Computed values

NbV3Mo2 (space group P4/mmm, No. 123) | DFT-r2SCAN | unscreened intraband plasma energy 6.35 eV | minimum unscreened ħω_p over polarizations 5.08 eV | first (lowest) plasmon energy 11.12 eV | plasmonic quality factor −ε1/ε2 at 633 nm 0.06 | αs (opaque sample) 33 % | daylight transmittance of a 10 nm film 15 %
ZnInSnSe4 (space group Imma) | r2SCAN+rVV10 | unscreened intraband plasma energy 2.67 eV | minimum unscreened ħω_p over polarizations 2.36 eV | first (lowest) plasmon energy 0.99 eV | extent of the optically clear region above the plasmon energy 0.33 eV | αs (opaque sample) 71 % | daylight transmittance of a 10 nm film 60 %
ScNi5Al2 (space group I4/mmm) | DFT-r2SCAN | unscreened intraband plasma energy 3.46 eV | minimum unscreened ħω_p over polarizations 3.25 eV | first (lowest) plasmon energy 16.72 eV | αs (opaque sample) 42 % | daylight transmittance of a 10 nm film 19 % | width of the hyperbolic frequency range 0.00 eV
Ni2PdGe2 (space group Pm, No. 6) | DFT-r2SCAN | unscreened intraband plasma energy 4.37 eV | minimum unscreened ħω_p over polarizations 3.58 eV | first (lowest) plasmon energy 18.27 eV | plasmonic quality factor −ε1/ε2 at 633 nm 0.14 | αs (opaque sample) 41 % | daylight transmittance of a 10 nm film 27 %
Rb2CuTe2 (space group C2/m) | r2SCAN+rVV10 | unscreened intraband plasma energy 2.09 eV | minimum unscreened ħω_p over polarizations 0.19 eV | first (lowest) plasmon energy 1.76 eV | extent of the optically clear region above the plasmon energy 1.43 eV | αs (opaque sample) 67 % | daylight transmittance of a 10 nm film 96 %
ScIr5P (space group P4/mmm, No. 123) | DFT-r2SCAN | unscreened intraband plasma energy 5.04 eV | minimum unscreened ħω_p over polarizations 4.68 eV | αs (opaque sample) 39 % | daylight transmittance of a 10 nm film 21 % | width of the hyperbolic frequency range 0.00 eV | interband ε2 averaged over 800–2500 nm 45
C14 Cu2Cd | DFT-r2SCAN | unscreened intraband plasma energy 7.00 eV | minimum unscreened ħω_p over polarizations 6.43 eV | first (lowest) plasmon energy 10.44 eV | plasmonic quality factor −ε1/ε2 at 633 nm 2.0 | αs (opaque sample) 19 % | daylight transmittance of a 10 nm film 37 %
MgRh4 (space group I4/m, No. 87) | DFT-r2SCAN | unscreened intraband plasma energy 3.60 eV | minimum unscreened ħω_p over polarizations 3.41 eV | first (lowest) plasmon energy 8.35 eV | plasmonic quality factor −ε1/ε2 at 633 nm 0.58 | αs (opaque sample) 26 % | daylight transmittance of a 10 nm film 11 %
Mg2Ge (space group P4/nmm, No. 129) | DFT-r2SCAN | unscreened intraband plasma energy 4.03 eV | minimum unscreened ħω_p over polarizations 2.89 eV | first (lowest) plasmon energy 1.00 eV | extent of the optically clear region above the plasmon energy 0.00 eV | αs (opaque sample) 50 % | daylight transmittance of a 10 nm film 11 %
InGa6Sn2 (space group C2/m) | DFT-r2SCAN | unscreened intraband plasma energy 5.43 eV | minimum unscreened ħω_p over polarizations 4.71 eV | first (lowest) plasmon energy 13.04 eV | plasmonic quality factor −ε1/ε2 at 633 nm 0.83 | αs (opaque sample) 21 % | daylight transmittance of a 10 nm film 10 %
NbNiP2 (space group P63/mmc, No. 194) | DFT-r2SCAN | unscreened intraband plasma energy 4.51 eV | minimum unscreened ħω_p over polarizations 3.57 eV | first (lowest) plasmon energy 21.16 eV | αs (opaque sample) 49 % | daylight transmittance of a 10 nm film 26 % | width of the hyperbolic frequency range 0.00 eV
Ti7WN8 (space group Fm-3m, No. 225) | DFT-r2SCAN | unscreened intraband plasma energy 6.29 eV | first (lowest) plasmon energy 2.99 eV | extent of the optically clear region above the plasmon energy 0.00 eV | plasmonic quality factor −ε1/ε2 at 633 nm 3.7 | αs (opaque sample) 20 % | daylight transmittance of a 10 nm film 59 %
Nb4ZnGeC2 (space group P-6m2, No. 187) | DFT-r2SCAN | unscreened intraband plasma energy 2.82 eV | minimum unscreened ħω_p over polarizations 2.39 eV | αs (opaque sample) 43 % | daylight transmittance of a 10 nm film 25 % | interband ε2 averaged over 800–2500 nm 48
RhAuAl2 (space group P4/mmm, No. 123) | DFT-r2SCAN | unscreened intraband plasma energy 6.92 eV | minimum unscreened ħω_p over polarizations 6.53 eV | first (lowest) plasmon energy 17.63 eV | plasmonic quality factor −ε1/ε2 at 633 nm 0.43 | αs (opaque sample) 32 % | daylight transmittance of a 10 nm film 35 %
Sc2Pd3Si (space group P63/mmc, No. 194) | DFT-r2SCAN | unscreened intraband plasma energy 3.16 eV | minimum unscreened ħω_p over polarizations 2.42 eV | first (lowest) plasmon energy 13.75 eV | plasmonic quality factor −ε1/ε2 at 633 nm 0.09 | αs (opaque sample) 41 % | daylight transmittance of a 10 nm film 25 %
HfFe4Ag (space group F-43m, No. 216) | DFT-r2SCAN | unscreened intraband plasma energy 3.54 eV | first (lowest) plasmon energy 13.45 eV | plasmonic quality factor −ε1/ε2 at 633 nm 0.29 | αs (opaque sample) 37 % | daylight transmittance of a 10 nm film 23 % | interband ε2 averaged over 800–2500 nm 56